DFT (PBE) gives HgMgSeTe [R3m] a bulk modulus K of 38 GPa. DFT (PBE) gives PdSb [Fm-3m] a bulk modulus K of 99 GPa. DFT (LDA) gives BaCa2Bi2 [P-3m1] a bulk modulus K of 32 GPa. MACE-MPA-0 (machine-learned potential) predicts that Ni3PdSi4 [Pm] has a bulk modulus K of 159 GPa.